DFT results

Compound; Symmetry; Case; Functional; Remark; Result
Si; Fd3̄m; S_Si at the extrinsic Frank partial, Burgers vector 1/3⟨111⟩, line along ⟨110⟩, fault plane (111), core structure: 5/7 ring, with every atom fourfold, one defect per 15.4 Å of line; dielectric-dependent r²SCAN hybrid on r²SCAN geometries; the same calculation in r2SCAN missed its lab check; binding energy to the dislocation (positive = attractive) for a mid-gap Fermi level, charge state 0 at the core and +1 in the bulk 1.57 eV
InF₃ (011̄2); -; "ligand transfer F* + AlCl(CH3)2 → CH3* + AlFCl(CH3), which hands CH3 to a top In atom (originally bonded to 6 F; already with 1 CH3 in place of as many F), surface unit cell of 1.17 nm²"; RPBE//r²SCAN+rVV10; "r2SCAN+rVV10 missed its lab check on barriers; a higher saddle may lie on the way; a lower path may exist; the barrier may be largely the molecule's release from another site"; "Ea from the adsorbed state 3.26 eV; ETS − E_separated reactants 2.06 eV"